At the r2SCAN+U level, BeFeF$_{4}$ in Cmcm, no. 63 shows a volume per atom of 11.5 Å³ per atom.
At the r2SCAN+U level, Cs3VO4 in Fmm2 (no spin) shows a volume per atom of 23.4 Å³ per atom.
At the r2SCAN+rVV10 level, Mn$_{2}$CrO$_{6}$ in P4$_{2}$/mnm, no. 136 shows a ρ$_{calc}$ of 5.19 g/cm³, an energy relative to competing phases of 14 meV/atom and an atomization energy per atom of 5.20 eV atom⁻¹.
According to r2SCAN+D4, GeSb$_{3}$AsTe$_{4}$ in Cm, no. 8 has a ρ$_{calc}$ of 6.26 g/cm³.
At the r2SCAN meta-GGA level, Li$_{2}$Gd$_{2}$GaGe in P-6m2, no. 187 shows a ρ$_{calc}$ of 6.18 g/cm³, an energy relative to competing phases of 70 meV/atom, an atomization energy per atom of 3.53 eV atom⁻¹ and a density of states at the Fermi energy of 0.44 per eV per atom.
According to r2SCAN+U, V$_{2}$Si$_{3}$O$_{11}$ in R3m, no. 160 has a volume per atom of 18.5 Å³ per atom.
According to DFT (PBE), KGaS$_{2}$ in C2, no. 5 (treated as non-magnetic) has a volume per atom of 26.7 Å³ per atom.
At the HSE06 hybrid DFT level, hexagonal Rb3Sb in P63/mmc shows a theoretical band gap E$_{g}$ of 0.59 eV. Experiment gives Rb3Sb (cubic) a band gap of 1.0 eV (p-type).
At the r2SCAN+rVV10 level, Sr3W2O9 in R-3c shows a volume per atom of 13.1 Å³ per atom.
At the HSE06 with spin-orbit coupling level, Na$_{2}$LuBiS$_{4}$ in R-3m, no. 166 shows a theoretical band gap E$_{g}$ of 1.72 eV.
According to r2SCAN+D4, LaAc$_{3}$Te$_{6}$ in R-3c, no. 167 has a volume per atom of 36.7 Å³ per atom.
According to vdW-DF-cx, CaI$_{2}$ in P-3m1, no. 164 has a ρ$_{calc}$ of 4.10 g/cm³ and an energy relative to competing phases of -637 meV/atom. As measured, CaI2 (P-3m1) has a density of 3.956 g/cm³.